Simulation summary

We ran HSE06 with 10% exact exchange on ClMn in Pm-3m (share: 10) and found that its energy gap E_g from HSE06 with a mixing parameter of 10% is 0.00 eV.